Calculated properties

Formula; Symmetry; System; Functional; Remark; Result
adsorbate-free Si(001)-(2x1); -; band of the symmetric Ge-H stretch of GeH2 bonded to two Ge (one mode per cell) at the reacting site after the step Ge2H6(g) → Ge2H5* + H* (at neighbouring atoms of two dimers in one row (bare Si and bare Ge)), in-plane cell area of 2.4 nm²; DFT-PBEsol; the product may have lower forms; mean length of the bonds involved in the stretch 1.536 Å
θ-aluminum oxide; C2/m, #12; F_O–Mg_Al, energetically preferred configuration in each charge state; HSEsol; not checked against measurements; "relaxation volume of the defect with charge 0 5.4 Å3; rate of change of formation energy with (001) in-plane biaxial tensile strain at charge 0 -122 meV/%; dE_f/dε (uniaxial stress ∥ [100], tensile ε > 0, q = 0) -24 meV/%"
amorphous InGaZnO_x (In/Ga/Zn molar ratio 1/1/2); -; "Zn atom (neighbours O at 1.93, 1.99 and 2.02 Å; H at 1.68 Å; nearest metal In at 3.09 Å; 1.68 Å from the defect) at an O vacancy holding one H (charge -1; as H on metal; the missing O was bonded to 2 In and 2 Zn; nearest metals Zn at 1.9 Å, In at 2.1 Å, Zn at 2.7 Å, In at 3.0 Å and Ga at 3.2 Å)"; DFT (r2SCAN); "such values missed their lab check; a learned potential made the glass; metals trap two of the electrons, and in HSE06 such forms are almost never as stable as charge +1"; "zinc-67 quadrupolar coupling C_Q -20.2 MHz; η_Q 0.32"
amorphous In-Ga-Zn oxide (In:Ga:Zn = 10:1:1); -; O atom (neighbours Ga at 1.90 Å (which has 4 O), In at 2.15 Å (5 O), In at 2.17 Å (5 O)), defect-free, quenched sample 7, 1 eV broadening, energy scale calibrated to ZnO's measured peak; LAK with a full core hole on r2SCAN geometries; "such values missed their lab check; a learned potential made the glass"; "O K-edge absorption onset at a cross section of 0.25 Mb 531.40 eV; O K-edge XAS intensity-weighted average energy (IWAE, 528–548 eV) 538.23 eV; energy position of peak 1 of 3 in the O K-edge X-ray absorption near-edge structure 533.1 eV; energy position of oxygen K-edge XANES peak 2 of 3 537.3 eV; photon energy at the 3rd of 3 O K-edge absorption maxima 546.0 eV"